Na2CdF4 [Pbam]
functional: r2SCAN
first-neighbor distance r(Cd–F): 2.20 Å
first-neighbor distance r(Na–F): 2.27 Å

PuTl₆Br₈ [P-31m, No. 162]
functional: r2SCAN+U
first-neighbor distance r(Pu–Br): 3.00 Å
first-neighbor distance r(Tl–Br): 3.32 Å

BaCa2CdS4 [Cmcm]
functional: r2SCAN+rVV10
first-neighbor distance r(Cd–S): 2.48 Å
first-neighbor distance r(Ca–S): 2.76 Å
first-neighbor distance r(Ba–S): 3.13 Å

La4ScSb5 [I4/mmm]
functional: r2SCAN+rVV10
first-neighbor distance r(Sc–Sb): 3.00 Å
first-neighbor distance r(La–Sb): 3.12 Å